Calculated properties

LDA predicts that a (0001) film of VSn2 (about 7 Å thick, with Pb for the outermost Sn) (remark: doubtful) has a density of states within about 0.2 eV of the Fermi level of 1.331 states/eV per atom and a spin polarisation near the Fermi level of 28.38 %.
r2SCAN+SOC predicts that a rhombohedral Nb3W2Mo2(10-11) slab (R-3m, #166) (11.5 Å film) has a density of states within about 0.2 eV of the Fermi level of 0.793 states/eV per atom.
r2SCAN+SOC predicts that tetragonal Sr2Ca2Mg (I4/mmm, #139) has a density of states within about 0.2 eV of the Fermi level of 1.068 states/eV per atom.
vdW-DF2 predicts that a rhombohedral ScHfP2(10-10) slab (R-3m, #166) (10.6 Å film) has a density of states within about 0.2 eV of the Fermi level of 0.535 states/eV per atom.
r2SCAN+SOC predicts that the (110) surface of MgPtAs (F-43m) (8.6 Å film) has a density of states within about 0.2 eV of the Fermi level of 0.358 states/eV per atom.
r²SCAN predicts that an anti-CdI2-type CTa2(11-20) slab (7.7 Å film) has a density of states within about 0.2 eV of the Fermi level of 0.564 states/eV per atom.
r²SCAN predicts that the (010) surface of Ni7Zn3 (C2/m) (7.2 Å film) has a density of states within about 0.2 eV of the Fermi level of 0.773 states/eV per atom, a spin polarisation near the Fermi level of -51.65 % and a largest spin moment on one atom of 0.840 μB.
GGA-PBEsol gives the (11-20) surface of TiNbAlN (P-6m2) (4.5 Å film) a density of states within about 0.2 eV of the Fermi level of 0.727 states/eV per atom.